Simulation summary

Formula; Space group; System; Functional; Remark; Result
cubic ordered Mg0.75Cd0.25Te; P-43m, No. 215; substitutional Li on the Mg site (Li(Mg)), atomically ordered alloy; r2SCAN+rVV10 with HSE06 band edges; this method missed its lab check; "maximum stable charge state, q_max 1 e; lowest stable charge state -1 e"
B-decorated Σ5(001) twist GB in fcc-Cu; -; interstitial, 3.13 solute atoms/nm²; r2SCAN + Landauer transport; "this method missed its lab check on pure metals' clean boundaries; the solute changed the boundary's structure; may not be converged"; "increase in resistance-area product over the clean boundary 0.144 fΩ m²; RA product 0.303 fΩ m²; mean reflection coefficient for electrons 25.1 %; Landauer conductance per unit area 0.8290 ×10¹⁵ S/m²"